First-principles data

We ran ωB97X-D3(BJ) on the pre-reactive complex for the protonolysis reaction SiHCl₃ + N₂H₄ → SiHCl₂NHNH₂ + HCl in the gas phase (singlet spin state) and found that its H–Cl separation for the bond created by the reaction is 2.56 Å and its Mayer bond order of the H–Cl bond formed in the reaction is 0.04.

When gaseous GaMe(OH) (name: hydroxo(methyl)gallium) is calculated with r2SCAN-D4//ωB97X-D3(BJ) (remark: not checked against measurements), the ionisation energy (vertical) is 7.81 eV, the adiabatic ionization energy is 6.83 eV, the vertical electron affinity is 0.87 eV, the AEA is 1.24 eV and the anion VDE is 1.46 eV.

When the surface reaction Mo(NH₂)Cl₃(ads) → Mo(HCl)(NH)Cl₂(ads) on Mo/N-terminated β-Mo₂N(001) is calculated with harmonic transition-state theory on optB88-vdW//rev-vdW-DF2 (remark: the same calculation in rev-vdW-DF2 missed its lab check on barriers), the log₁₀ of the forward rate constant kf (s⁻¹) at 200 °C is -14.2, the log₁₀ of the forward rate constant kf (s⁻¹) at 300 °C is -9.2, the log₁₀ of the forward rate constant kf (s⁻¹) at 400 °C is -5.7 and the common logarithm of the rate constant of the back reaction in s⁻¹ at 300 °C is 8.7.

When a freestanding (001)-oriented HfO₂ thin film 6 cation layers thick, cut from the ferroelectric orthorhombic Pca2_1 phase (polar axis ∥ c, H₂O coverage of 4 per 26 Å² cell on each face, face signs from as-cut P) is calculated with LDA on r2SCAN+rVV10 geometries (remark: not checked against measurements; the film left that phase as it relaxed, and what it became depends on the search; some molecules are loosely bound and turn easily; sensitive to the arrangement of H), the vacuum level of the positively polarized surface relative to the negatively polarized surface is -0.65 eV.